r2SCAN+rVV10 run on zb-Ga0.75Sc0.25N:Gd with Gd on 12.5% of cation sites, stress-free, one quasi-random Ga30Sc12Gd6N48 cell (remark: not checked against measurements) finished: energy relative to the wurtzite phase = 72.1 meV per formula unit
HSE06 on r2SCAN+rVV10 geometries run on zb-ZnO:Mg with Mg on 25% of cation sites, stress-free, one quasi-random Zn36Mg12O48 cell (remark: not checked against measurements) finished: energy relative to the wurtzite phase = 29.4 meV per formula unit
r2SCAN+rVV10 run on germanium-doped rocksalt AlN, dopant site fraction 18.8%, compensating cation-vacancy site fraction 6.25%, stress-free, one quasi-random Al36Ge9N48 cell (remark: this method missed its lab check) finished: energy relative to the wurtzite phase = 358.7 meV per formula unit
HSE06 on r2SCAN+rVV10 geometries run on rock salt Al0.83Sc0.17N with Ga on 50% of the cation sites, stress-free, one quasi-random Ga24Al16Sc8N48 cell (remark: the same calculation in r2SCAN+rVV10 missed its lab check) finished: energy relative to the wurtzite phase = 501.2 meV per formula unit
HSE06 on r2SCAN+rVV10 geometries run on rock salt GaN with Zn on 8.33% of the cation sites and Hf on 8.33% of the cation sites, stress-free, one quasi-random Ga40Zn4Hf4N48 cell (remark: the same calculation in r2SCAN+rVV10 missed its lab check) finished: energy relative to the wurtzite phase = 748.8 meV per formula unit
HSE06 on r2SCAN+rVV10 geometries run on rock salt Al0.67Sc0.33N with Be on 12.5% of the cation sites and compensating vacancies on 4.17% of the N sites, stress-free, one quasi-random Al26Sc16Be6N46 cell (remark: the same calculation in r2SCAN+rVV10 missed its lab check) finished: energy relative to the wurtzite phase = 90.9 meV per formula unit
HSE06 on r2SCAN+rVV10 geometries run on Mg/Nb co-doped rocksalt GaN with 8.33% Mg and 4.17% Nb on the cation sites, stress-free, one quasi-random Ga42Mg4Nb2N48 cell (remark: the same calculation in r2SCAN+rVV10 missed its lab check) finished: energy relative to the wurtzite phase = 779.1 meV per formula unit
HSE06 on r2SCAN+rVV10 geometries run on Ca/Ta co-doped zinc-blende AlN (16.7% Ca and 8.33% Ta, as fractions of cation sites), stress-free, one quasi-random Al36Ca8Ta4N48 cell (remark: not checked against measurements) finished: energy relative to the wurtzite phase = 121.0 meV per formula unit